First-principles data

Task: estimate the evGW@r2SCAN result for 4H-ZnS (P6₃mc) (+1% (112̄0) biaxial strain).
Answer: onset energy of strong light absorption (abs. coeff. 10/μm) 5.104 eV, spectral reflectance at 589 nm 15.12 %, refractive index at a wavelength of 589 nm 2.273, extinction coefficient κ (λ = 589 nm) 0.000, refractive index at a wavelength of 193 nm 3.147 and extinction coefficient κ (λ = 193 nm) 0.927
As measured, unstrained ZnS (phase not stated) has a refractive index of 2.37 (mean index).

Q: What does GGA-PBEsol give for Sr4Zr4O11 (Amm2)?
A: The onset energy of strong light absorption (abs. coeff. 10/μm) is 2.994 eV, the spectral reflectance at 589 nm is 15.06 %, the refractive index at a wavelength of 589 nm is 2.241, the extinction coefficient κ (λ = 589 nm) is 0.222, the refractive index at a wavelength of 193 nm is 2.172 and the extinction coefficient κ (λ = 193 nm) is 1.311.

Q: What does r²SCAN give for Ti4Rh4AsP3 (P-43m)?
A: The onset energy of strong light absorption (abs. coeff. 10/μm) is 2.209 eV, the spectral reflectance at 589 nm is 49.09 %, the refractive index at a wavelength of 589 nm is 5.678, the extinction coefficient κ (λ = 589 nm) is 0.135, the refractive index at a wavelength of 193 nm is 2.597 and the extinction coefficient κ (λ = 193 nm) is 2.266.

Task: estimate the r²SCAN result for HfTi2SiO8 (Pmmn).
Answer: onset energy of strong light absorption (abs. coeff. 10/μm) 3.195 eV, spectral reflectance at 589 nm 18.83 %, refractive index at a wavelength of 589 nm 2.534, extinction coefficient κ (λ = 589 nm) 0.000, refractive index at a wavelength of 193 nm 2.300 and extinction coefficient κ (λ = 193 nm) 0.917

Task: estimate the GGA-PBEsol result for PbTiAs₂O₈ (C2/m).
Answer: onset energy of strong light absorption (abs. coeff. 10/μm) 2.921 eV, spectral reflectance at 589 nm 16.64 %, refractive index at a wavelength of 589 nm 2.378, extinction coefficient κ (λ = 589 nm) 0.000, refractive index at a wavelength of 193 nm 1.828 and extinction coefficient κ (λ = 193 nm) 1.156

Q: What does mBJ give for Cd3HgS4 (Amm2) (+1.5% biaxial strain in the (010) plane, other dimensions held)?
A: The onset energy of strong light absorption (abs. coeff. 10/μm) is 3.024 eV, the spectral reflectance at 589 nm is 17.86 %, the refractive index at a wavelength of 589 nm is 2.461, the extinction coefficient κ (λ = 589 nm) is 0.077, the refractive index at a wavelength of 193 nm is 2.032 and the extinction coefficient κ (λ = 193 nm) is 1.093.

Q: What does r2SCAN+D3(BJ) give for rhombohedral S (-2.25% (112̄0) biaxial strain)?
A: The onset energy of strong light absorption (abs. coeff. 10/μm) is 3.114 eV, the spectral reflectance at 589 nm is 22.34 %, the refractive index at a wavelength of 589 nm is 2.792, the extinction coefficient κ (λ = 589 nm) is 0.003, the refractive index at a wavelength of 193 nm is 1.494 and the extinction coefficient κ (λ = 193 nm) is 1.346.
Experimentally, unstrained S (orthorhombic, Fddd) has a refractive index of 2.04 (at 589 nm).

Task: estimate the GGA-PBEsol result for HfGeO₄ (C2/m) (at the lattice parameters of TiGeO₄).
Answer: onset energy of strong light absorption (abs. coeff. 10/μm) 4.723 eV, spectral reflectance at 589 nm 12.85 %, refractive index at a wavelength of 589 nm 2.118, extinction coefficient κ (λ = 589 nm) 0.000, refractive index at a wavelength of 193 nm 2.499 and extinction coefficient κ (λ = 193 nm) 0.760